Simulation summary

Compound & Symmetry & Theory & θ$_D$ from elastic constants [K] \\
\hline
Au1 Cu1 In2 & Cmmm, #65 & SevenNet-0 (machine-learned potential) & 144.9 \\
BPS4 & I-4 & DFT-PBEsol & 415.5 \\
Pd1 Th1 & Pnma, #62 & DFT-PBEsol & 157.0 \\
Mo1 N2 Ti1 & P$\bar{3}$m1, #164 & DFT-PBEsol & 859.0 \\